Calculated properties

Compound & Space group & Functional & Energy of formation [eV per atom] \\
\hline
Sm2Mg3Cd & P-3m1 & r2SCAN & -0.19 \\